1. gaseous RuF3, name: ruthenium trifluoride: B2GP-PLYP-D3(BJ)//ωB97X-D3(BJ) (remark: not checked against measurements; spin-contaminated) electron affinity (vertical) 2.48 eV
2. gaseous AuI2, name: gold diiodide: r2SCAN-D4//ωB97X-D3(BJ) (remark: not checked against measurements; includes a large, rough spin-orbit shift; probably a little low, as the bonds to iodine come out too short) electron affinity (vertical) 3.60 eV, vertical detachment energy of the anion 3.71 eV
3. gaseous La(OMe), name: methoxolanthanum: B2GP-PLYP-D3(BJ)//ωB97X-D3(BJ) (remark: not checked against measurements; spin-contaminated) electron affinity (vertical) 0.26 eV, adiabatic EA 0.31 eV, vertical detachment energy of the anion 0.43 eV
4. gaseous MoO2I2, name: diiododioxomolybdenum: PBE0-D3(BJ)//ωB97X-D3(BJ) (remark: not checked against measurements; probably a little low, as the bonds to iodine come out too short) electron affinity (vertical) 2.32 eV, vertical detachment energy of the anion 3.11 eV
5. gaseous CoCl2Br, name: bromodichlorocobalt: B2GP-PLYP-D3(BJ)//ωB97X-D3(BJ) (remark: not checked against measurements; not a one-electron transition, so may not be a spectrum's first strong band) electron affinity (vertical) 4.12 eV, vertical detachment energy of the anion 4.89 eV
6. gaseous Mo(CO)5, name: pentacarbonylmolybdenum: r2SCAN-D4//ωB97X-D3(BJ) (remark: not checked against measurements) electron affinity (vertical) 1.86 eV, adiabatic EA 2.14 eV, vertical detachment energy of the anion 2.26 eV
7. gaseous RuS3, name: ruthenium trisulfide: CCSD(T)//ωB97X-D3(BJ) (remark: not checked against measurements) electron affinity (vertical) 2.60 eV, adiabatic EA 2.87 eV, vertical detachment energy of the anion 2.78 eV
8. gaseous ReI3, name: rhenium triiodide: ωB97M-V//ωB97X-D3(BJ) (remark: not checked against measurements; probably a little low, as the bonds to iodine come out too short) electron affinity (vertical) 2.55 eV, vertical detachment energy of the anion 3.33 eV
9. gaseous ZrOI, name: iodooxozirconium: PBE0-D3(BJ)//ωB97X-D3(BJ) (remark: not checked against measurements; probably a little low, as the bonds to iodine come out too short) electron affinity (vertical) 1.46 eV, vertical detachment energy of the anion 1.59 eV
10. gaseous RuI, name: ruthenium monoiodide: r2SCAN-D4//ωB97X-D3(BJ) (remark: not checked against measurements; probably a little low, as the bonds to iodine come out too short) electron affinity (vertical) 1.53 eV
11. gaseous ReI4, name: rhenium tetraiodide: CCSD(T)//ωB97X-D3(BJ) (remark: not checked against measurements; probably a little low, as the bonds to iodine come out too short) electron affinity (vertical) 2.79 eV, vertical detachment energy of the anion 3.94 eV
12. gaseous PtI2, name: platinum diiodide: PBE0-D3(BJ)//ωB97X-D3(BJ) (remark: not checked against measurements; probably a little low, as the bonds to iodine come out too short) electron affinity (vertical) 3.32 eV, vertical detachment energy of the anion 3.50 eV